Relaxed structures from a DFT study of P on N's site at the perfect basal screw dislocation in GaN (P63mc)

They can include metastable forms and reference structures, such as a clean host or a free molecule. Learned potentials proposed many of the starting structures, and made any amorphous part.

The defect in the dipole's cell (Ga288N287P), relaxed in r2SCAN:
576
Lattice="16.6421 -15.5336 1.5917 16.5744 15.5336 -1.592 0 0 12.7345" pbc="T T T"
N 23.263 7.509 -0.738
Ga 10.364 8.074 -0.609
N 21.429 4.924 -0.452
N 12.208 7.445 -0.465
Ga 21.422 8.12 -0.546
N 21.429 10.066 -0.508
Ga 12.194 10.675 -0.467
Ga 12.224 5.496 -0.413
N 17.74 7.459 -0.419
Ga 15.897 8.092 -0.401
N 15.895 10.042 -0.396
Ga 17.731 10.684 -0.399
N 15.913 4.864 -0.32
Ga 17.747 5.509 -0.34
N 17.723 12.633 -0.32
Ga 15.882 13.266 -0.288
N 12.212 2.262 -0.185
N 17.741 2.271 -0.154
Ga 15.905 2.913 -0.153
N 15.934 -0.318 0.134
N 21.378 -0.333 0.133
Ga 17.765 0.322 0.111
Ga 23.099 0.509 0.069
Ga 12.246 0.319 0.177
N 3.857 2.269 0.211
Ga 29.738 2.919 0.194
N 17.763 -2.91 0.329
Ga 15.93 -2.268 0.298
N 26.038 2.325 0.288
N 12.249 -2.905 0.383
Ga 21.468 -2.285 0.433
N 10.434 -0.318 0.372
Ga 10.415 -2.259 0.523
N 10.408 -5.467 0.632
Ga 7.612 2.895 0.566
N 7.615 4.841 0.621
Ga 26.096 5.581 0.573
Ga 23.309 -4.853 0.703
N 23.297 -2.897 0.705
Ga 24.297 3.136 0.719
Ga 24.206 8.111 0.848
Ga 6.698 -4.833 0.92
N 24.253 5.026 0.854
N 27.004 -5.51 0.967
N 6.686 -2.881 0.955
Ga 9.447 5.476 0.974
N 9.433 7.425 0.968
Ga 26.974 -2.262 1.117
N 20.503 7.482 1.066
Ga 13.134 8.085 1.132
N 13.131 10.035 1.125
Ga 20.499 10.689 1.104
N 28.824 -2.907 1.228
Ga 4.848 -2.268 1.17
N 9.396 2.245 1.246
N 13.155 4.855 1.2
Ga 20.507 5.538 1.153
N 14.977 7.451 1.191
Ga 18.66 8.102 1.165
N 18.659 10.051 1.182
Ga 14.967 10.676 1.199
N 26.965 -0.302 1.269
Ga 6.643 0.348 1.318
N 20.52 2.251 1.335
N 18.683 4.865 1.253
Ga 14.989 5.501 1.259
N 14.959 12.626 1.288
Ga 18.65 13.268 1.279
N 4.834 -0.319 1.393
Ga 28.812 0.323 1.433
Ga 13.145 2.909 1.396
Ga 18.68 2.907 1.41
N 32.523 -0.318 1.467
Ga 1.137 0.325 1.487
N 14.98 2.269 1.453
N 14.994 -13.263 1.727
N 18.706 -0.327 1.728
Ga 15.008 0.322 1.707
Ga 18.675 -12.62 1.756
N 13.182 -0.319 1.783
Ga 20.556 0.289 1.759
N 28.8 2.275 1.776
Ga 4.793 2.916 1.844
N 18.693 -10.672 1.914
Ga 15.015 -10.03 1.918
N 15.01 -2.907 1.906
Ga 13.174 -2.266 1.95
Ga 18.692 -2.282 1.912
Ga 26.986 2.963 1.928
N 13.178 -10.665 1.974
Ga 20.531 -10.039 2.003
N 15.008 -8.08 1.99
Ga 18.688 -7.459 2.013
N 18.682 -5.512 2.004
Ga 15.011 -4.856 1.992
N 20.511 -2.961 2.004
Ga 9.447 0.32 1.956
N 6.589 2.237 2.029
N 20.527 -8.094 2.101
Ga 13.173 -7.434 2.051
N 13.171 -5.487 2.066
Ga 20.526 -4.906 2.075
N 26.993 4.902 2.138
N 9.484 -8.02 2.205
Ga 9.474 -4.841 2.243
N 9.463 -2.893 2.155
P 23.89 0.956 2.199
Ga 6.664 5.47 2.204
Ga 24.235 -7.476 2.322
N 24.235 -5.528 2.31
Ga 24.224 -2.246 2.386
N 23.381 2.606 2.442
N 7.634 -5.47 2.489
Ga 7.639 -2.25 2.538
Ga 23.299 5.513 2.52
N 23.275 7.469 2.462
Ga 26.072 -4.886 2.555
N 10.395 4.84 2.604
Ga 10.37 8.056 2.574
Ga 21.437 8.105 2.645
N 26.068 -2.952 2.667
N 21.451 4.898 2.735
N 12.214 7.438 2.717
N 21.434 10.056 2.677
Ga 12.203 10.665 2.714
N 3.914 -2.895 2.762
Ga 29.759 -2.27 2.842
N 7.689 -0.31 2.757
Ga 10.384 2.9 2.836
Ga 21.454 2.953 2.846
Ga 12.227 5.49 2.769
Ga 17.753 5.502 2.839
N 17.742 7.454 2.762
Ga 15.9 8.088 2.782
N 15.896 10.039 2.786
Ga 17.733 10.682 2.784
Ga 26.092 0.442 2.914
N 15.917 4.861 2.862
N 17.726 12.631 2.863
Ga 15.885 13.264 2.894
N 29.76 -0.317 3.006
Ga 3.896 0.335 3.033
N 12.212 2.261 2.997
N 17.746 2.266 3.021
Ga 15.911 2.911 3.026
N 2.07 -0.317 3.052
Ga 31.592 0.321 3.075
N 17.751 -13.264 3.325
Ga 15.92 -12.622 3.333
N 15.938 -0.32 3.314
Ga 17.771 0.317 3.29
N 21.389 -0.494 3.441
Ga 12.245 0.318 3.36
N 3.857 2.268 3.396
Ga 29.739 2.917 3.38
N 15.933 -10.673 3.497
Ga 17.77 -10.037 3.512
N 17.768 -2.914 3.516
Ga 15.933 -2.27 3.482
N 21.461 -10.67 3.599
Ga 12.261 -10.014 3.591
N 17.766 -8.091 3.599
Ga 15.93 -7.445 3.584
N 15.929 -5.496 3.586
Ga 17.77 -4.866 3.589
N 12.247 -2.908 3.566
Ga 21.388 -2.428 3.645
N 10.433 -0.319 3.555
N 26.096 2.367 3.591
N 12.247 -8.066 3.65
Ga 21.453 -7.483 3.715
N 21.439 -5.54 3.701
Ga 12.248 -4.852 3.664
Ga 10.414 -2.261 3.707
Ga 10.409 -7.42 3.797
N 10.407 -5.474 3.825
Ga 23.331 -0.404 3.754
Ga 7.612 2.893 3.75
N 7.616 4.84 3.806
Ga 26.068 5.511 3.791
N 23.299 -8.113 3.895
Ga 23.293 -4.949 3.902
N 23.244 -3.036 3.971
Ga 24.207 8.101 4.037
Ga 6.699 -4.837 4.106
N 6.686 -2.884 4.14
Ga 24.274 2.933 4.147
N 24.231 4.888 4.118
N 27.017 -5.533 4.152
Ga 9.451 5.469 4.16
N 9.441 7.416 4.157
N 20.505 7.465 4.249
Ga 26.999 -2.279 4.279
Ga 20.515 5.516 4.335
Ga 13.136 8.079 4.315
Ga 18.663 8.095 4.346
N 13.135 10.029 4.309
Ga 20.5 10.684 4.286
N 28.842 -2.918 4.411
Ga 4.849 -2.268 4.355
N 9.396 2.245 4.43
N 13.156 4.853 4.384
N 18.683 4.863 4.435
Ga 14.989 5.499 4.44
N 14.979 7.449 4.373
N 18.661 10.045 4.365
Ga 14.972 10.671 4.382
N 27.029 -0.317 4.452
Ga 6.642 0.348 4.502
N 20.523 2.247 4.486
N 14.969 12.621 4.472
Ga 18.651 13.266 4.463
N 4.834 -0.32 4.576
N 32.526 -0.319 4.647
Ga 28.85 0.324 4.628
N 14.98 2.268 4.63
Ga 13.145 2.908 4.578
Ga 18.684 2.909 4.58
Ga 1.14 0.324 4.669
N 14.996 -13.264 4.91
Ga 18.675 -12.622 4.939
N 18.682 -0.325 4.92
Ga 15.006 0.321 4.886
Ga 20.52 0.303 4.921
N 13.181 -0.32 4.965
N 28.839 2.269 4.977
Ga 4.793 2.915 5.028
N 18.692 -10.674 5.099
Ga 15.014 -10.031 5.102
N 15.008 -2.908 5.089
Ga 13.172 -2.268 5.133
Ga 18.677 -2.278 5.11
Ga 9.446 0.319 5.139
N 13.176 -10.667 5.161
Ga 20.531 -10.043 5.192
N 15.009 -8.081 5.176
Ga 18.686 -7.461 5.2
Ga 13.173 -7.436 5.237
N 18.678 -5.515 5.194
Ga 15.01 -4.857 5.176
N 6.59 2.236 5.213
Ga 27.03 2.948 5.165
N 20.525 -8.099 5.297
N 13.172 -5.489 5.251
Ga 20.521 -4.91 5.29
N 20.486 -2.967 5.261
N 9.462 -2.894 5.34
N 9.472 -8.069 5.397
Ga 9.473 -4.842 5.429
N 24.332 -0.513 5.423
N 27.008 4.889 5.358
Ga 6.665 5.467 5.392
Ga 24.242 -7.493 5.518
N 24.254 -5.548 5.516
Ga 24.265 -2.44 5.567
N 23.27 7.461 5.649
N 7.635 -5.479 5.675
Ga 26.1 -4.917 5.74
Ga 7.638 -2.251 5.722
Ga 23.279 5.509 5.715
N 26.108 -2.974 5.848
N 23.235 2.208 5.831
N 10.395 4.84 5.792
Ga 10.372 8.058 5.766
Ga 21.432 8.101 5.827
N 3.915 -2.899 5.946
N 7.688 -0.311 5.94
N 21.444 4.867 5.92
N 12.215 7.438 5.902
N 17.741 7.454 5.943
N 21.433 10.051 5.86
Ga 12.213 10.656 5.902
Ga 29.771 -2.279 6.026
Ga 10.384 2.9 6.021
N 15.913 4.863 6.044
Ga 12.227 5.49 5.953
Ga 17.748 5.503 6.019
Ga 15.899 8.088 5.965
N 15.897 10.038 5.972
Ga 17.734 10.678 5.967
N 17.728 12.628 6.047
Ga 26.069 0.286 6.066
Ga 21.436 2.908 6.051
Ga 15.889 13.262 6.08
N 2.071 -0.319 6.236
N 29.783 -0.328 6.196
Ga 3.896 0.335 6.217
N 12.212 2.261 6.179
N 17.741 2.273 6.196
Ga 15.905 2.914 6.204
Ga 31.607 0.319 6.262
N 17.754 -13.265 6.509
Ga 15.924 -12.623 6.516
N 15.926 -0.318 6.499
Ga 12.243 0.318 6.541
Ga 17.754 0.326 6.472
N 21.455 -0.348 6.577
N 3.858 2.267 6.58
Ga 29.762 2.916 6.57
N 15.935 -10.673 6.681
Ga 17.771 -10.036 6.698
N 12.245 -2.911 6.75
N 17.753 -2.912 6.706
Ga 15.923 -2.268 6.669
N 10.432 -0.319 6.738
Ga 23.257 0.324 6.711
N 26.019 2.237 6.713
N 21.463 -10.672 6.785
Ga 12.265 -10.015 6.781
N 12.246 -8.068 6.835
N 17.766 -8.088 6.787
Ga 15.93 -7.445 6.769
N 15.927 -5.497 6.772
Ga 12.245 -4.856 6.847
Ga 17.765 -4.863 6.775
Ga 21.459 -2.309 6.817
Ga 21.461 -7.477 6.904
N 21.46 -5.531 6.893
Ga 10.413 -2.261 6.89
Ga 7.613 2.894 6.936
Ga 10.404 -7.435 6.978
N 10.405 -5.485 7.006
N 7.618 4.84 6.992
Ga 26.058 5.517 6.974
N 23.301 -8.118 7.087
Ga 23.301 -4.916 7.085
N 23.274 -2.973 7.118
Ga 24.203 8.107 7.218
Ga 6.698 -4.838 7.288
N 6.686 -2.886 7.323
Ga 24.231 2.911 7.302
N 24.226 4.861 7.289
Ga 9.449 5.475 7.345
N 9.436 7.424 7.343
N 27.021 -5.528 7.352
N 20.501 7.461 7.43
Ga 4.849 -2.269 7.538
Ga 27.027 -2.294 7.476
Ga 20.505 5.51 7.511
Ga 13.136 8.08 7.502
Ga 18.661 8.094 7.529
N 13.137 10.029 7.5
N 18.66 10.045 7.55
Ga 20.499 10.685 7.469
N 28.859 -2.93 7.597
N 27.049 -0.344 7.634
N 9.398 2.245 7.615
N 13.153 4.857 7.569
N 18.669 4.871 7.619
Ga 14.986 5.501 7.623
N 14.978 7.45 7.558
Ga 14.972 10.672 7.567
Ga 18.65 13.266 7.647
Ga 6.642 0.348 7.685
N 20.476 2.266 7.69
N 14.969 12.622 7.658
N 4.835 -0.321 7.76
N 32.532 -0.323 7.837
Ga 28.854 0.316 7.803
N 14.976 2.271 7.812
Ga 13.142 2.911 7.761
Ga 18.653 2.92 7.767
Ga 1.144 0.324 7.855
N 15.013 -13.267 8.099
Ga 18.678 -12.62 8.122
N 13.174 -0.32 8.148
N 18.68 -0.323 8.09
Ga 14.996 0.323 8.069
Ga 20.5 0.331 8.095
N 28.819 2.265 8.145
Ga 4.794 2.917 8.212
N 13.187 -10.669 8.347
N 18.696 -10.672 8.283
Ga 15.021 -10.029 8.288
N 15.002 -2.909 8.274
Ga 13.168 -2.267 8.316
Ga 18.686 -2.275 8.283
Ga 9.447 0.321 8.323
Ga 26.993 2.914 8.299
Ga 20.533 -10.036 8.376
N 15.009 -8.08 8.36
Ga 13.172 -7.438 8.421
Ga 18.693 -7.449 8.383
N 13.17 -5.491 8.435
N 18.693 -5.5 8.375
Ga 15.008 -4.857 8.36
N 20.519 -2.916 8.408
N 24.308 -0.336 8.43
N 6.59 2.236 8.397
N 20.529 -8.091 8.482
Ga 20.534 -4.87 8.462
N 9.462 -2.894 8.522
N 27 4.863 8.52
N 9.465 -8.068 8.583
Ga 9.473 -4.842 8.609
Ga 6.665 5.476 8.574
Ga 24.24 -7.474 8.701
N 24.247 -5.523 8.693
Ga 24.247 -2.281 8.675
N 23.268 7.466 8.825
N 7.634 -5.476 8.857
Ga 26.081 -4.877 8.923
Ga 7.638 -2.25 8.904
Ga 23.271 5.515 8.881
Ga 10.366 8.075 8.947
N 26.072 -2.924 9.024
N 23.195 2.239 9.002
N 10.395 4.843 8.975
Ga 21.429 8.104 9.006
N 21.433 10.055 9.042
N 3.915 -2.899 9.129
N 7.689 -0.31 9.123
N 21.432 4.884 9.105
Ga 12.225 5.495 9.139
N 12.209 7.445 9.087
N 17.736 7.46 9.128
Ga 15.895 8.091 9.15
Ga 12.204 10.667 9.084
Ga 29.773 -2.275 9.214
Ga 26.055 0.316 9.219
Ga 10.384 2.902 9.206
Ga 21.402 2.932 9.24
N 15.907 4.866 9.229
Ga 17.739 5.51 9.204
N 15.894 10.041 9.158
Ga 17.732 10.681 9.151
N 17.725 12.631 9.231
Ga 15.884 13.265 9.266
N 2.071 -0.319 9.422
N 29.779 -0.324 9.382
Ga 3.896 0.336 9.402
Ga 31.604 0.32 9.446
N 12.213 2.263 9.366
N 17.723 2.273 9.383
Ga 15.893 2.917 9.39
Ga 17.739 0.326 9.645
N 17.76 -13.265 9.694
Ga 15.933 -12.621 9.703
N 15.917 -0.319 9.677
N 21.437 -0.32 9.741
Ga 12.244 0.32 9.728
Ga 29.754 2.918 9.741
Ga 15.926 -2.269 9.848
Ga 23.237 0.362 9.806
N 3.859 2.268 9.763
N 15.942 -10.671 9.865
Ga 17.776 -10.03 9.88
N 12.245 -2.908 9.935
N 17.761 -2.911 9.88
N 10.433 -0.317 9.922
N 26.007 2.264 9.876
N 21.465 -10.669 9.968
Ga 12.258 -10.024 9.957
N 12.241 -8.073 10.017
N 17.77 -8.082 9.967
Ga 15.933 -7.443 9.951
N 15.931 -5.494 9.953
Ga 12.246 -4.853 10.03
Ga 17.77 -4.86 9.956
Ga 21.459 -2.279 9.993
Ga 21.466 -7.455 10.084
N 21.47 -5.503 10.067
Ga 10.413 -2.258 10.073
Ga 7.613 2.896 10.118
Ga 26.061 5.53 10.137
Ga 10.405 -7.426 10.156
N 10.406 -5.479 10.187
N 7.617 4.842 10.172
N 23.301 -8.107 10.267
Ga 23.308 -4.857 10.253
N 23.292 -2.898 10.252
Ga 24.219 2.956 10.431
Ga 24.206 8.123 10.39
N 27.01 -5.507 10.528
Ga 6.696 -4.832 10.469
N 6.686 -2.881 10.506
N 24.227 4.899 10.451
Ga 9.447 5.481 10.526
N 9.431 7.432 10.521
N 20.496 7.477 10.612
Ga 4.848 -2.266 10.721
Ga 27.009 -2.265 10.657
Ga 20.491 5.531 10.691
N 14.975 7.453 10.743
Ga 13.133 8.087 10.687
Ga 18.655 8.101 10.713
N 13.13 10.037 10.682
N 18.658 10.05 10.733
Ga 20.497 10.69 10.651
N 28.843 -2.917 10.778
N 27.023 -0.313 10.811
N 9.397 2.246 10.798
N 13.153 4.858 10.753
N 18.662 4.877 10.801
Ga 14.987 5.503 10.811
Ga 14.966 10.677 10.752
N 14.957 12.627 10.842
Ga 18.649 13.269 10.83
N 4.835 -0.318 10.944
Ga 6.643 0.349 10.869
N 20.456 2.279 10.878
Ga 13.144 2.911 10.949
N 32.525 -0.319 11.023
Ga 1.139 0.325 11.039
Ga 28.838 0.324 10.982
N 14.979 2.272 11.004
Ga 18.637 2.926 10.951
N 15.007 -13.264 11.277
Ga 18.679 -12.618 11.308
N 13.18 -0.318 11.334
N 18.651 -0.326 11.259
Ga 15.005 0.323 11.258
Ga 20.454 0.338 11.257
N 28.821 2.274 11.318
Ga 4.794 2.917 11.394
Ga 27.009 2.947 11.448
N 13.186 -10.667 11.523
N 18.697 -10.67 11.466
Ga 15.02 -10.029 11.467
N 15.009 -8.079 11.541
Ga 15.01 -4.855 11.542
N 15.007 -2.906 11.457
Ga 13.172 -2.265 11.5
Ga 18.687 -2.277 11.463
Ga 9.447 0.321 11.508
Ga 20.534 -10.032 11.556
Ga 13.174 -7.436 11.599
Ga 18.694 -7.447 11.566
N 13.172 -5.489 11.616
N 18.695 -5.498 11.557
Ga 20.537 -4.867 11.639
N 20.522 -2.916 11.578
N 24.282 -0.295 11.582
N 6.59 2.238 11.58
N 20.531 -8.086 11.657
N 9.463 -2.887 11.705
N 27.009 4.894 11.684
N 9.469 -8.055 11.76
Ga 9.474 -4.833 11.789
Ga 6.664 5.474 11.753
Ga 24.236 -7.457 11.878
N 24.24 -5.502 11.863
Ga 24.232 -2.243 11.861
N 7.636 -5.464 12.036
Ga 23.262 5.574 12.033
Ga 26.073 -4.857 12.104
Ga 7.638 -2.248 12.088
N 23.194 2.373 12.097
N 26.058 -2.901 12.203
N 10.394 4.844 12.156
N 3.914 -2.895 12.311
N 7.689 -0.308 12.308
Ga 29.757 -2.269 12.399
Ga 26.021 0.362 12.396
Ga 10.384 2.903 12.388
Ga 21.39 2.983 12.401
N 2.07 -0.317 12.604
N 29.758 -0.317 12.566
Ga 3.896 0.336 12.585
Ga 31.59 0.322 12.631
N 17.753 -13.263 12.876
Ga 15.923 -12.621 12.886
N 15.936 -10.672 13.048
N 21.464 -10.669 13.148
Ga 12.267 -10.013 13.133
Ga 17.772 -10.034 13.062
N 17.767 -8.086 13.146
Ga 15.931 -7.444 13.134
N 15.929 -5.494 13.135
Ga 17.769 -4.862 13.138
N 12.247 -8.064 13.198
N 21.473 -5.514 13.242
Ga 12.25 -4.849 13.213
Ga 21.467 -7.463 13.263
Ga 10.412 -7.41 13.331
N 23.302 -8.111 13.442
